Computed values

rubidium iodide (RbI) [P63/mmc], under a pressure of 1 GPa, starting symmetry P63/mmc | TPSS | computed energy gap: 4.3 eV [measured: RbI (phase not stated) at ambient pressure: band gap 6.26 eV (10 K)]